Q: What does GFN1-xTB (tight binding) give for SnSi8C (R3m)?
A: The density of states N(E) averaged over approximately E_F ± 0.2 eV is 0.162 states/eV per atom.

Task: estimate the r2SCAN+SOC result for AgPtTi (I4mm) (fixed TiNiAg cell).
Answer: density of states N(E) averaged over approximately E_F ± 0.2 eV 0.430 states/eV per atom

Q: What does HSE06 give for ScRhNiZn (F-43m)?
A: The density of states N(E) averaged over approximately E_F ± 0.2 eV is 0.421 states/eV per atom, the average Fermi velocity is 3.849 10⁵ m/s, the G_Hill is 42.35 GPa, the E_VRH is 115.9 GPa, the single-crystal elastic constant C11 is 170.8 GPa and the single-crystal elastic constant C12 is 135.6 GPa.

Q: What does LDA give for Pd5Mn (Cmmm)?
A: The density of states N(E) averaged over approximately E_F ± 0.2 eV is 1.274 states/eV per atom, the spin polarisation of the electronic states near the Fermi level is 20.05 % and the maximum spin magnetic moment on a single atom is 3.816 μ_B.

Task: estimate the AM05+SOC result for Ga2Te3 (R-3m) (on the lattice of In2Te3).
Answer: density of states N(E) averaged over approximately E_F ± 0.2 eV 0.502 states/eV per atom

Task: estimate the AM05 result for Al4NAs3 (Amm2) (ε_biax = +3% in the (010) plane) (remark: doubtful: the average over energy may be far from the value at the Fermi level itself, and can even change the other way).
Answer: density of states N(E) averaged over approximately E_F ± 0.2 eV 0.124 states/eV per atom

Q: What does OFR2 give for In4NiIr (P4/mmm) (fixed IrNiSn4 cell)?
A: The density of states N(E) averaged over approximately E_F ± 0.2 eV is 0.472 states/eV per atom.

Task: estimate the LDA (VWN) result for GaCu2Ag (P-6m2).
Answer: density of states N(E) averaged over approximately E_F ± 0.2 eV 0.227 states/eV per atom and average Fermi velocity 9.735 10⁵ m/s

Task: estimate the HSEsol result for Ge3Se (Cmcm).
Answer: density of states N(E) averaged over approximately E_F ± 0.2 eV 0.348 states/eV per atom

Task: estimate the r2SCAN result for Ni5Al4Si (P4/mmm).
Answer: density of states N(E) averaged over approximately E_F ± 0.2 eV 0.375 states/eV per atom

Task: estimate the HSE06 result for Cu5Ag (P4/mmm) (external pressure of 5 GPa).
Answer: density of states N(E) averaged over approximately E_F ± 0.2 eV 0.228 states/eV per atom

Task: estimate the PBEsol result for Zn2C (P6_3/mmc) (fixed Al2C cell).
Answer: density of states N(E) averaged over approximately E_F ± 0.2 eV 0.457 states/eV per atom

Q: What does vdW-DF3-opt2 give for cubic Al3Ti?
A: The density of states N(E) averaged over approximately E_F ± 0.2 eV is 0.605 states/eV per atom and the average Fermi velocity is 4.991 10⁵ m/s.

Q: What does PBEsol give for Ge2SiC (P-4m2) (+2.25% uniaxial strain parallel to [110])?
A: The density of states N(E) averaged over approximately E_F ± 0.2 eV is 0.066 states/eV per atom, the strain energy is 3.725 meV/atom and the uniaxial stress σ (positive in tension) is 3.350 GPa.

Task: estimate the TPSS result for LiRh2Zr (P4/mmm) (shear strain of +3.6% between the [110] and [001] directions).
Answer: density of states N(E) averaged over approximately E_F ± 0.2 eV 0.456 states/eV per atom, average Fermi velocity 5.050 10⁵ m/s, strain energy 4.415 meV/atom and σ_shear 2.628 GPa

Task: estimate the LDA result for Ti4S3O3 (C2).
Answer: density of states N(E) averaged over approximately E_F ± 0.2 eV 0.722 states/eV per atom and maximum spin magnetic moment on a single atom 0.000 μ_B